[r2SCAN+U] Rh2GaFe2LiO8 (#19): calculated minimum direct band gap = 1.32 eV, calculated fundamental gap including spin–orbit effects = 1.22 eV